DFT results

LAK gives AlBe (P-6m2) (pressurized to 4 GPa) a mean density of states in a window of roughly ±0.2 eV centred on E$_{F}$ of 0.360 states/eV per atom and a mean Fermi velocity ⟨v$_{F}$⟩ of 12.56 10⁵ m/s.
MACE-MPA-0 (machine-learned potential) gives Hf2V3N5 (R-3m) a lowest optical-branch frequency at the BZ center (negative for an imaginary mode) of 80.77 1/cm.
PBE gives Ni$_{21}$B$_{6}$Sb$_{2}$ (Fm-3m) a net magnetic moment μ of 0.00 μ_B/atom.
HSE06@PBE gives SnGeSi$_{4}$N$_{8}$ (Pm) (biaxial ε$_{∥}$ = +3%, (001) plane) a calculated lowest direct bandgap of 4.028 eV.
rSCAN predicts that VNaKF$_{6}$ (F-43m) (biaxial ε$_{∥}$ = -2%, (001) plane) has a net magnetic moment μ of 0.11 μ_B/atom.
PBE+D3(BJ) predicts that Ca$_{4}$PSbO (I4mm) ((001) biaxial strain, ε$_{∥}$ = +1.6%, ε$_{⊥}$ = 0) has a hole eff. mass (directional harmonic avg.) of 0.325 m_0, a ΔE vs. the undeformed cell of 5.329 meV per atom and an average in-plane normal stress (+ tensile, − compressive) of 2.180 GPa.
PBEsol gives ordered Mg$_{0.5}$Zn$_{0.5}$O (P4/mmm) ([100] axis strained uniaxially by -1.5%) an average volume per atom of 9.5 Å³ per atom.
PBE gives Sr2PtPd3As4 (Cm) (+1.2% biaxial strain in the (001) plane) a mean density of states in a window of roughly ±0.2 eV centred on E$_{F}$ of 0.439 states/eV per atom, a ΔE vs. the undeformed cell of 2.607 meV per atom and an average in-plane normal stress (+ tensile, − compressive) of 1.662 GPa.
PBE gives ZnCu$_{2}$Ni (P4/mmm) (remark: without LO-TO splitting) an ω$_{max}$(Γ) of 244 1/cm.
PET-OMAD-S (machine-learned potential) gives B1 lithium chloride (biaxial ε$_{∥}$ = +1%, (110) plane) a lowest optical-branch frequency at the BZ center (negative for an imaginary mode) of 176.8 1/cm.
r²SCAN predicts that PtZrS$_{4}$ (P2/m) ([010] axis strained uniaxially by -4.5%) has a calculated band gap of 0.90 eV.
HSEsol predicts that a sheet of InSbSTe2 (remark: doubtful) has a CBM depth below vacuum of 4.87 eV.
PBEsol predicts that 27R-silicon carbide (R3m) (biaxial ε$_{∥}$ = +0.5%, (0001) plane) has a cell length a of 3.095 Å, a lattice parameter c of 67.97 Å, a density of 3.188 g/cm^3, a mean distance to the closest neighbouring atom of 1.892 Å, a shortest Si–neighbor distance in the first coordination shell of 1.891 Å and a longest Si bond length in the first coordination shell of 1.897 Å. Experiment gives unstrained SiC (27R, R3m) a = 3.08, c = 68 Å and a density of 3.21 g/cm³.
LDA predicts that Ni$_{2}$CoRu (C2/m) has a formation energy from the elements of 0.11 eV/atom.
PBE predicts that SnSi$_{5}$ (P3m1) has a formation energy from the elements of 0.11 eV/atom.
PBE predicts that LiTl2Bi3Se6 (C2/m) (+0.75% biaxial strain in the (010) plane) has a ΔE vs. the undeformed cell of 0.584 meV per atom and an average in-plane normal stress (+ tensile, − compressive) of 0.478 GPa.
SevenNet-0 (machine-learned potential) predicts that Hf$_{3}$PbBa$_{2}$O$_{9}$ (P4/mmm) has a G$_{H}$ of 90.66 GPa, a VRH-averaged elastic modulus E of 229.7 GPa, a C$_{11}$ of 306.9 GPa, a C$_{12}$ of 94.63 GPa, a C$_{13}$ of 91.77 GPa and a C$_{33}$ of 306.7 GPa.
LDA gives VZrSe$_{4}$ (Pc) a net magnetic moment μ of 0.17 μ_B/atom.
r2SCAN+rVV10 gives CuAu-ordered silver indium diselenide (biaxial ε$_{∥}$ = +3%, (110) plane) a ΔE vs. the undeformed cell of 5.006 meV per atom and an average in-plane normal stress (+ tensile, − compressive) of 0.945 GPa.
LDA gives SnMg$_{2}$SiN$_{4}$ (I-4) (biaxial ε$_{∥}$ = +1.5%, (100) plane) an electron effective mass of 0.27 m_0.
MACE-MPA-0 (machine-learned potential) gives ordered Nb$_{0.8}$Ta$_{0.2}$N (I4/mmm) an incompressibility of 308 GPa.
PBEsol predicts that ordered SnS$_{0.75}$Se$_{0.25}$ (R-3m) has an average volume per atom of 24.3 Å³ per atom.
PBEsol predicts that MnCo$_{3}$ (Pm-3m) (biaxial ε$_{∥}$ = +1%, (001) plane) (remark: doubtful) has a mean density of states in a window of roughly ±0.2 eV centred on E$_{F}$ of 1.955 states/eV per atom, a mean Fermi velocity ⟨v$_{F}$⟩ of 2.135 10⁵ m/s, a ΔE vs. the undeformed cell of 2.767 meV per atom and an average in-plane normal stress (+ tensile, − compressive) of 4.553 GPa.
HSE06@PBE gives Zr$_{3}$Si$_{3}$N$_{8}$ (P-6) a calculated lowest direct bandgap of 3.295 eV.
r²SCAN predicts that MnSi (manganese monosilicide) (P6$_{3}$/mmc) (wurtzite input cell) has a net magnetic moment μ of 1.39 μ_B/atom. When MnSi (P213) is measured, the saturation moment per atom is 0.2 μB (magnetization measurement).
PBEsol gives Ta$_{2}$LuLaO$_{8}$ (P2) an average volume per atom of 12.7 Å³ per atom.
PBEsol predicts that MgZnHf2O6 (R3) (at 6 GPa) has a calculated lowest direct bandgap of 4.673 eV.
PBE predicts that W$_{3}$Ta$_{2}$ZrC$_{6}$ (Cm) ([010] axis strained uniaxially by -1.6%) has an average volume per atom of 11.1 Å³ per atom.
r2SCAN+D4 predicts that demicheleite-(Br) (bismuth sulfide bromide) has an electron effective mass of 0.41 m_0.
PBE predicts that an isolated sheet of PtHf$_{2}$S$_{5}$Se (uniaxially strained in-plane by +2%, normal to a shortest lattice vector) (remark: doubtful) has an ionization potential of 5.91 eV.
AM05 gives Pt$_{3}$CoSi$_{4}$ (Pm) (biaxial ε$_{∥}$ = +1.5%, (001) plane) a mean density of states in a window of roughly ±0.2 eV centred on E$_{F}$ of 0.278 states/eV per atom.
SevenNet-0 (machine-learned potential) predicts that CrTiC (P3m1) has a lowest optical-branch frequency at the BZ center (negative for an imaginary mode) of 235.2 1/cm.